4H-SiC in P63mc, B on C's site next to interstitial O, 4H polytype, charge +2, spin 1/2, on the quasi-cubic site of C, about Cs symmetry, nucleus: C with 4 Si at 1.85 to 1.90 Å, 2.87 Å from the atom with the most spin, mean of 2 alike by HSE06 hybrid DFT => ¹³C Fermi contact term a 5.27 MHz, b(¹³C) (where A∥ = a + 2b) 5.00 MHz, ∫(ρ↑ − ρ↓) dV over the atom's Voronoi cell 0.042 electrons, PAW-sphere s spin population of the atom 0.002 electrons, p-orbital spin population in the atom's PAW sphere 0.025 electrons